Simulation summary

Q: What does DFT-LDA give for TiWZn6 (space group P4/mmm) (+3% biaxial strain in the (001) plane)?
A: The lattice strain perpendicular to the (001) planes is -2.913 %.